DFT results

Compound, Space group, Case, Functional, Result
SnAu2Cl8, P-1, -, r²SCAN+D3(BJ), ρ_calc 4.767 g/cc; mean nearest-neighbor separation 2.338 Å; lattice constant a 5.527 Å; length of lattice vector b 7.316 Å; c 7.486 Å; mean first-shell distance ⟨R⟩ for the Cl site 2.419 Å
tetragonal Sr3TiSiO7, "I4mm, tetragonal", -, HSE06 hybrid DFT, ρ_calc 5.208 g/cc; mean nearest-neighbor separation 2.030 Å; lattice constant a 3.811 Å; c 19.79 Å; average distance from the Si site to its 6 nearest neighbors 1.853 Å
trigonal Cs2FeF6, "P-3m1, trigonal", ↑↓↑↓ spin stacking of (10-11) planes, DFT (PBEsol), ρ_calc 4.484 g/cc; mean nearest-neighbor separation 2.118 Å
ZrTiCo2, P4/mmm, P4/mmm order with 67% unlike pairs, r2SCAN meta-GGA, ρ_calc 7.135 g/cc; mean nearest-neighbor separation 2.663 Å; lattice constant a 6.203 Å; c 6.218 Å
Pb3O2Br2, C2/m, -, DFT (PBEsol), ρ_calc 7.684 g/cc; mean nearest-neighbor separation 2.531 Å; lattice constant a 12.02 Å; length of lattice vector b 3.693 Å; c 8.046 Å; conventional-cell β 100.2 degrees
trigonal In4Al2NAs5, "P3m1, trigonal", -, r2SCAN meta-GGA, ρ_calc 5.154 g/cc; mean nearest-neighbor separation 2.409 Å; lattice constant a 4.087 Å; c 20.09 Å; average distance from the N site to its 4 nearest neighbors 2.277 Å
Sn2Pb9Si5, R3m, -, r2SCAN meta-GGA, ρ_calc 8.154 g/cc; mean nearest-neighbor separation 2.862 Å; lattice constant a 3.510 Å; c 128.4 Å; average distance from the Pb site to its 4 nearest neighbors 3.246 Å
trigonal CeAg3As2, "P-3m1, trigonal", -, DFT (PBEsol), ρ_calc 8.697 g/cc; mean nearest-neighbor separation 2.726 Å; lattice constant a 4.395 Å; c 7.003 Å; average distance from the As site to its 10 nearest neighbors 2.954 Å